Calculated properties

Compound  Symmetry  System  Method  Work function [eV]
Pd2Al  Pnma  (210) surface  r²SCAN  4.71
tetragonal GeNd5Se4(310) surface  I4/m, No. 87  -  r²SCAN  2.69
hexagonal B4ScY(10-12) surface  P6/mmm, No. 191  -  r²SCAN  3.42
tetragonal CaPr2(110) surface  I4/mmm, No. 139  -  r²SCAN  2.80